With DFT (r2SCAN), we obtain for BeCaPb2Ti(100) in P4/nmm, #129 (4.5 Å film) a total magnetic moment per atom of 0.30 μB per atom. Calculations on lithium arsenide(111) in Pm-3m, #221 (9.1 Å film) with DFT (LDA) yield a mean density of states in a window of roughly ±0.2 eV centred on EF of 0.387 states/eV per atom. Calculations on titanium orthosilicate(010) in Cmmm, #65 (12.5 Å film) with DFT (LDA) yield an IP of 7.95 eV. Calculations on the (101) surface of NiRu in P4/mmm (8.5 Å film) with DFT (PBE) yield a γ_surf of 2.02 J m-2. Calculations on neutral germanium on the antimony site (next to 6 Te) in a sheet of GeSb2Se2Te2 (28-atom cell) with hybrid DFT (HSE06) yield a computed widest gap in the density of states around EF of 0.794 eV, a computed highest occupied to lowest unoccupied eigenvalue gap of 0.000 eV, a net μ_spin per cell of 1 Bohr magnetons and a maximum site-projected spin moment of 0.140 Bohr magnetons. Calculations on PdPtS2Se2 in P2_1/c, #14 with DFT (PBEsol) yield a cell length a of 5.676 Å, a cell length b of 7.939 Å, a unit-cell edge length c of 5.543 Å, a ρ of 6.961 g/cm^3, a mean nearest-neighbour distance of 2.286 Å and an interaxial angle β in the conventional cell of 90.66 °. Calculations on the (010) surface of brookite TiO2 in Pbca (9.3 Å film) with MACE-MPA-0 (machine-learned potential) yield a γ_surf of 0.74 J m-2. Measurements on TiO2 (brookite, Pbca) find a mean surface energy of 1 J/m² (calorimetry). Calculations on GaInN6ScY3 in Cm, #8 with PET-MAD-S 1.6 (machine-learned potential) yield an E_form of -1.35 eV/atom. Calculations on Ba2O6TiZr in P4mm, #99 with DFT (PBEsol) yield a cell length a of 5.747 Å, a unit-cell edge length c of 4.180 Å, a ρ of 6.130 g/cm^3, a mean nearest-neighbour distance of 2.139 Å and a mean Ba–neighbor distance (12 nearest neighbors) of 2.903 Å. Calculations on a substitutional gallium impurity at the aluminum site (site 3 of 4) in Al4TaTi in Amm2, #38 (1 in 24) with DFT (PBE) yield a cell length a of 4.001 Å, a cell length b of 3.925 Å, a unit-cell edge length c of 12.27 Å, an average of the 12 shortest interatomic distances from the doping site of 2.855 Å and a volume change per atom of -0.062 %. Calculations on the (11-20) surface of Zn2SSe in R3m (4.0 Å film) with CHGNet 0.3.0+D3(BJ) (machine-learned potential) yield a γ_surf of 0.49 J m-2. With DFT (LDA), we obtain for BaO6SnSrZr in Pmmm, #47 a volume per atom of 13.6 Å³/atom.